| Formula | Symmetry | Theory | Volume [Å³/atom] |
|---|---|---|---|
| Ag₄Ti | I4/m | DFT-r2SCAN | 17.0 |